Simulation summary

## Ta$_{2}$ZnCuCaN$_{5}$ in Cc
HSE06 results
remark: without LO-TO splitting
ω$_{max}$(Γ): 898 cm-1

## NaAl(CN2)2 in Pnnm
B3LYP results
remark: without LO-TO splitting
ω$_{max}$(Γ): 2305 cm-1

## MgAl2Ti3O10 in P-1
r2SCAN results
remark: without LO-TO splitting
ω$_{max}$(Γ): 806 cm-1

## LiTiNbO5 in I4/m
r2SCAN results
remark: without LO-TO splitting
ω$_{max}$(Γ): 1039 cm-1

## Be$_{2}$K$_{2}$Si$_{3}$O$_{9}$ in P2$_{1}$/c
r2SCAN results
remark: without LO-TO splitting
ω$_{max}$(Γ): 1167 cm-1

## NaSnN (sodium tin nitride) in P6$_{3}$mc
r2SCAN+rVV10 results
remark: without LO-TO splitting
ω$_{max}$(Γ): 544 cm-1

## In5Ta5O4(CN2)F20 in P4/nmm
HSE06 results
remark: without LO-TO splitting
ω$_{max}$(Γ): 2247 cm-1

## HoCrO3 in Pnma
PBEsol+U results
remark: without LO-TO splitting
ω$_{max}$(Γ): 695 cm-1

## TeSe$_{2}$ in R-3m
HSE06+D3 results
remark: without LO-TO splitting
ω$_{max}$(Γ): 240 cm-1

## calcite-type GaBO3 in R-3c
r2SCAN results
remark: without LO-TO splitting
ω$_{max}$(Γ): 1254 cm-1

## La$_{2}$Th$_{3}$O$_{9}$ (lanthanum thorium oxide) in I-4m2
HSE06 results
remark: without LO-TO splitting
ω$_{max}$(Γ): 596 cm-1

## HfOBr$_{2}$ in Immm
r2SCAN results
remark: without LO-TO splitting
ω$_{max}$(Γ): 457 cm-1

## Pb$_{3}$GeTe$_{4}$ in I-43m
r2SCAN+rVV10 results
remark: without LO-TO splitting
ω$_{max}$(Γ): 150 cm-1

## CdK$_{2}$SiTe$_{2}$Se$_{2}$ in Fmm2
r2SCANh results
remark: without LO-TO splitting
ω$_{max}$(Γ): 403 cm-1

## Cs11BaYZr5As12 in P1
r2SCAN results
remark: without LO-TO splitting
ω$_{max}$(Γ): 282 cm-1

## monoclinic WO$_{3}$ in P2$_{1}$/c
r2SCAN+U results
remark: without LO-TO splitting
ω$_{max}$(Γ): 1075 cm-1

## Na$_{2}$Mg$_{2}$AlP$_{3}$O$_{12}$ in Iba2
r2SCAN results
remark: without LO-TO splitting
ω$_{max}$(Γ): 1172 cm-1

## 12H AlON polytypoid (Al$_{6}$O$_{3}$N$_{4}$) in P6$_{3}$/mmc
r2SCAN results
remark: without LO-TO splitting
ω$_{max}$(Γ): 823 cm-1

## TiZrCa$_{2}$Si$_{2}$O$_{10}$ in P-1
PBE0 results
remark: without LO-TO splitting
ω$_{max}$(Γ): 996 cm-1

## Bi$_{2}$BeO$_{4}$ (bismuth beryllium oxide) in Fddd
r2SCANh results
remark: without LO-TO splitting
ω$_{max}$(Γ): 766 cm-1

## Al$_{2}$InAuPd$_{2}$Ti$_{3}$Li$_{2}$ in Imm2
B3LYP results
remark: without LO-TO splitting
ω$_{max}$(Γ): 425 cm-1

## Al$_{2}$BeMgSrN$_{4}$ in P2/m
HSE06 results
remark: without LO-TO splitting
ω$_{max}$(Γ): 877 cm-1

## LaVO3 in Pnma
r2SCAN+U results
remark: without LO-TO splitting
ω$_{max}$(Γ): 672 cm-1

## LiAl$_{4}$O$_{8}$H$_{3}$ in R3m
r2SCAN results
remark: without LO-TO splitting
ω$_{max}$(Γ): 2359 cm-1

## K7NaNb8O16F16 in P1
r2SCANh results
remark: without LO-TO splitting
ω$_{max}$(Γ): 980 cm-1

## Sc4Ti3O12 in R3m
r2SCAN results
remark: without LO-TO splitting
ω$_{max}$(Γ): 828 cm-1

## KPaO3 in R-3c
r2SCANh results
remark: without LO-TO splitting
ω$_{max}$(Γ): 839 cm-1

## Ra$_{2}$LuTaO$_{6}$ (radium lutetium tantalum oxide) in Fm-3m
PBE0 results
remark: without LO-TO splitting
ω$_{max}$(Γ): 805 cm-1

## Sr2Si(CN2)4 in I-42m
r2SCANh results
remark: without LO-TO splitting
ω$_{max}$(Γ): 2206 cm-1

## ZnAlON in I41md
r2SCANh results
remark: without LO-TO splitting
ω$_{max}$(Γ): 771 cm-1

## Sc$_{6}$WO$_{12}$ (scandium tungsten oxide) in R-3
HSE06 results
remark: without LO-TO splitting
ω$_{max}$(Γ): 859 cm-1

## CrTiNbO6 in P-421m
PBEsol+U results
remark: without LO-TO splitting
ω$_{max}$(Γ): 813 cm-1